Calculated properties

Crystal	Space group	Functional	Result
Ta2Mo2CN3	Pmm2, orthorhombic	MACE-MPA-0 (machine-learned potential)	shear modulus (Hill average) 151.3 GPa; Young's modulus (Hill average) 401.2 GPa; Poisson's ratio (Hill average) 0.326; longitudinal speed of sound in a polycrystal 7.016 km/s; transverse speed of sound in a polycrystal 3.567 km/s; elastic Debye temperature 541.6 K
BaAuZnIn	R3m, rhombohedral	PET-OMAD-S (machine-learned potential)	shear modulus (Hill average) 15.19 GPa; Young's modulus (Hill average) 40.95 GPa; elastic constant C11 83.35 GPa; elastic constant C12 50.12 GPa; elastic constant C13 28.57 GPa; elastic constant C33 49.46 GPa
Cs3PS3	R3m	MACE-MPA-0 (machine-learned potential)	shear modulus (Hill average) 4.55 GPa; Young's modulus (Hill average) 12.37 GPa; elastic constant C11 20.64 GPa; elastic constant C12 6.02 GPa; elastic constant C13 12.66 GPa; elastic constant C33 40.49 GPa
Y6AsPS4	C2/m	PET-OMat-S (machine-learned potential)	shear modulus (Hill average) 46.25 GPa; Young's modulus (Hill average) 117.7 GPa; highest zone-centre vibration of the computed cell 291.2 cm⁻¹; energy of mixing from Y3AsS2 and Y3PS2 in the P-3m1 structure 1.156 meV/atom; Poisson's ratio (Hill average) 0.272; longitudinal speed of sound in a polycrystal 5.532 km/s
BaIr2Cd	R-3m, rhombohedral	PET-OMat-S (machine-learned potential)	shear modulus (Hill average) 23.31 GPa; Young's modulus (Hill average) 63.31 GPa; elastic constant C11 188.1 GPa; elastic constant C12 108.3 GPa; elastic constant C13 9.79 GPa; elastic constant C33 107.1 GPa
NbIO4F2	P1, triclinic	HSE06+D3(BJ)	shear modulus (Hill average) 24.38 GPa; Young's modulus (Hill average) 54.81 GPa; highest zone-centre vibration of the computed cell 970.6 cm⁻¹; Poisson's ratio (Hill average) 0.124; longitudinal speed of sound in a polycrystal 3.546 km/s; transverse speed of sound in a polycrystal 2.323 km/s
NaCuHgSnSSe3	P1, triclinic	GGA-PBEsol	shear modulus (Hill average) 12.33 GPa; Young's modulus (Hill average) 33.76 GPa; highest zone-centre vibration of the computed cell 316.7 cm⁻¹; energy of mixing from Na2HgSnSSe3 and Cu2HgSnSSe3 in the Cm structure 12.17 meV/atom; Poisson's ratio (Hill average) 0.370; longitudinal speed of sound in a polycrystal 3.325 km/s
HfZr4S3Se7	P3m1, trigonal	rVV10	shear modulus (Hill average) 23.00 GPa; Young's modulus (Hill average) 57.06 GPa; elastic constant C11 114.4 GPa; elastic constant C12 25.27 GPa; elastic constant C13 11.62 GPa
In2Al5As5P2	R3m, rhombohedral	PET-MAD-S 1.6 (machine-learned potential)	shear modulus (Hill average) 36.12 GPa; Young's modulus (Hill average) 91.87 GPa; elastic constant C11 121.1 GPa; elastic constant C12 43.16 GPa; elastic constant C13 34.99 GPa; elastic constant C33 135.0 GPa
InGaOSe2	Cc, monoclinic	GGA-PBEsol	shear modulus (Hill average) 11.63 GPa; Young's modulus (Hill average) 27.55 GPa; Poisson's ratio (Hill average) 0.184; longitudinal speed of sound in a polycrystal 2.573 km/s; transverse speed of sound in a polycrystal 1.601 km/s
Cu2Ir	Cmcm, orthorhombic	MACE-MPA-0 (machine-learned potential)	shear modulus (Hill average) 52.14 GPa; Young's modulus (Hill average) 142.4 GPa; Poisson's ratio (Hill average) 0.366; longitudinal speed of sound in a polycrystal 4.244 km/s; transverse speed of sound in a polycrystal 1.952 km/s; elastic Debye temperature 279.1 K
Ba2ScAgO4	P4/mmm, tetragonal	MACE-MPA-0+D3(BJ) (machine-learned potential)	shear modulus (Hill average) 29.46 GPa; Young's modulus (Hill average) 79.31 GPa; elastic constant C11 165.1 GPa; elastic constant C12 48.97 GPa; elastic constant C13 40.81 GPa; elastic constant C33 181.8 GPa
Zn2ZrO4	Imma, orthorhombic	PET-MAD-S 1.6 (machine-learned potential)	shear modulus (Hill average) 60.20 GPa; Young's modulus (Hill average) 160.0 GPa; Poisson's ratio (Hill average) 0.329; longitudinal speed of sound in a polycrystal 6.409 km/s; transverse speed of sound in a polycrystal 3.236 km/s; elastic Debye temperature 474.4 K
TaVN2	P-6, hexagonal	PET-OMat-S (machine-learned potential)	shear modulus (Hill average) 161.6 GPa; Young's modulus (Hill average) 411.5 GPa; elastic constant C11 479.3 GPa; elastic constant C12 224.9 GPa; elastic constant C13 167.7 GPa; elastic constant C33 648.5 GPa
AgCuTlInTe4	I-4, tetragonal	GGA-PBEsol	shear modulus (Hill average) 15.54 GPa; Young's modulus (Hill average) 41.83 GPa; elastic constant C11 58.40 GPa; elastic constant C12 38.75 GPa; elastic constant C13 39.12 GPa; elastic constant C33 56.64 GPa
RbKNaAs	P6_3mc, hexagonal	GGA-PBEsol	shear modulus (Hill average) 9.54 GPa; Young's modulus (Hill average) 23.81 GPa; elastic constant C11 32.32 GPa; elastic constant C12 11.14 GPa; elastic constant C13 9.00 GPa